NiSnF₆ in R-3 | r2SCAN meta-GGA | shear modulus 32 GPa | Young's modulus 71 GPa
ZrRuIr₂ in P4/mmm | r2SCAN meta-GGA | bulk modulus 273 GPa
MgCdBe2Te4 in Pc | a search for surface states (r²SCAN+rVV10) (remark: may differ on a face or cut of like energy) | calculated part of the gap that surface states fill 0.15 eV | calculated reach of filled surface states into the gap 0.00 eV | calculated reach of empty surface states into the gap 0.15 eV
BaAlGeN₃ in Pmc2₁ | HSE06 hybrid DFT | formation energy -0.83 eV/atom